The reaction [C5H8O2]H* + RuO4 → [C5H8O2]ORuO2(OH)* at a full inhibitor layer of pivalic acid (bound by tBuCOOH + OH* → C5H9O2* + H2O; 2.8 per nm²) on amorphous SiO$_2$ with 4.1 OH/nm² (10 Pa gas pressure, 1.45 nm² cell) was studied in transition-state theory on optB88-vdW//r2SCAN+rVV10 (remark: not checked against measurements; one patch of a glass that a learned potential made; the slab has a lower form; with estimated vibrations), where its Arrhenius activation energy for reaction from the adsorbed state (250 °C) equals 1.42 eV, its decadic logarithm of the rate coefficient in s⁻¹ for reaction out of the adsorbed state at 250 °C equals -1.5, its log10 of the back-reaction rate constant in s⁻¹ at 250 °C equals -4.0 and its log10 of the reaction probability at 250 °C equals -11.4.